Crystal	Space group	Case	Theory	Remark	Formation enthalpy [eV per atom]
Ti2RuFeO6 (titanium ruthenium iron oxide)	Cm	-	r2SCAN meta-GGA	-	-2.18
SnCdSeTe	P63mc	-	rev-vdW-DF2	-	-0.27
Mn-Ir-Ga-Al compound Mn2Ir4GaAl	P4/mmm	-	PET-OMat-S (machine-learned potential)	-	-0.49
Ca-Rh compound Ca2Rh	I4/mcm	-	PET-OMat-S (machine-learned potential)	-	-0.34
Ag4Sn2BiSb (silver tin bismuth antimonide)	F222	-	HSE06 hybrid DFT	doubtful: it includes the strain energy of another functional's geometry	0.25
MoTiSn2Se8 (molybdenum titanium tin selenide)	C2/m	-	OFR2	doubtful: it includes the strain energy of another functional's geometry	-0.56
Co2N (cobalt nitride)	Pnnm	-	SevenNet-l3i5 (machine-learned potential)	-	0.01
LiCoC4O4	I-4m2	-	DFT (PBEsol)	-	-0.72
Cu2In2S3Te	C2	-	DFT-LDA	doubtful: it includes the strain energy of another functional's geometry	-0.44
Mg-Au-Al compound Mg3Au4Al	I4/mmm	-	PET-MAD-S 1.6 (machine-learned potential)	-	-0.54
Hf4TiNbN6 (hafnium titanium niobium nitride)	P3m1	-	DFT-LDA	doubtful: it includes the strain energy of another functional's geometry	-2.04
SnMo3S2Se6	P3m1	-	MACE-MPA-0 (machine-learned potential)	doubtful: it includes the strain energy of another functional's geometry	-0.46
ZrTiPd2Cu2Al2	P-4m2	-	TPSS	doubtful: it includes the strain energy of another functional's geometry	-0.56
Er-Rh-In compound ErRhIn5	P4/mmm	-	r2SCAN meta-GGA	-	-0.53
Ni-Cd compound Ni3Cd	I4/mmm	-	r2SCAN meta-GGA	-	0.16
ZrPt3Se6Te2	P3m1	-	SCAN+rVV10	-	-0.75
Fe2Ga2O5 (iron gallium oxide)	P-3m1	-	BEEF-vdW	-	-1.43
Na2CdGeS4	I-42m	-	HSE06 hybrid DFT	-	-0.84
B2NSb	P3m1	-	r2SCAN meta-GGA	doubtful: it includes the strain energy of another functional's geometry	0.79
PtAs2O2	R-3m	-	rSCAN	doubtful: it includes the strain energy of another functional's geometry	-0.18
Ir-Ni-Cu compound Ir5NiCu4	P3m1	-	optB88-vdW	doubtful: it includes the strain energy of another functional's geometry	0.12
CoPtNiGa	P4/nmm	-	HSE06 hybrid DFT	doubtful: it relaxed to a cell whose proportions differ from the given one's by over 8%	-0.46
InGa3N3Sb	Cm	-	DFT (PBEsol)	-	-0.09
CaGeF6	P-31c	-	HSE06 hybrid DFT	doubtful: it includes the strain energy of another functional's geometry	-3.19
Hf2ZrGeO8	Cmmm	-	DFT-LDA	doubtful: it includes the strain energy of another functional's geometry	-3.35
Zn-Ni-Cu-Ag compound Zn2Ni12CuAg	Cmmm	-	r2SCAN meta-GGA	-	0.02
HgZn4Se2Te3	R3m	-	r2SCAN meta-GGA	-	-0.55
CsInSe	P4/nmm	-	DFT (PBEsol)	-	-0.59
ZrMn6AlIn3Sn2	P-6m2	magnetic ordering: ferromagnetic	optB88-vdW	doubtful: it includes the strain energy of another functional's geometry	0.09
Ti-Tc-Pd-Al compound TiTcPdAl	F-43m	-	DFT (PBEsol)	-	-0.66
ScIn3S6	R-3	-	r2SCAN meta-GGA	-	-1.10
AlHf2NbO8	I-4m2	-	SevenNet-l3i5 (machine-learned potential)	-	-2.99